DFT results

Compound, Space group, Theory, Bulk modulus [GPa]
tetragonal Co2Zr2Ca, I4/mmm, PBEsol, 100
tetragonal FeWV2Ta2, P4mm, PET-OMat-S (machine-learned potential), 206
Zn2Hg4Se3S3, P1, PBEsol, 60
CuAl, Pmma, PBEsol, 128
tetragonal In4PAsBi2, P-42m, PBEsol, 46
Al2SiTe, I-42d, PBEsol, 57
hexagonal AgSrSb, P-6m2, LDA, 55
tetragonal Al7GaBa2, P-4m2, PBEsol, 56